DFT results

compound & system & method & ¹¹B Fermi contact term A$_{iso}$ [MHz] & dipolar hyperfine coupling T of ¹¹B (A∥ = a$_{iso}$ + 2T) [MHz] & e²qQ/h for ¹¹B [MHz] & integrated spin magnetization in the atom's Voronoi volume [electrons] \\
\hline
h-BN & aluminum incorporated on the boron sublattice adjacent to aluminum incorporated on the boron sublattice, at the measured lattice, charge +1, spin 1/2, about C2 symmetry, nucleus: B with 3 N at 1.43 to 1.45 Å, 3.7 Å from the atom with the most spin, mean of 2 alike & PBEsol on HSE06 geometries & 0.58 & 0.62 & 3.48 & 0.001 \\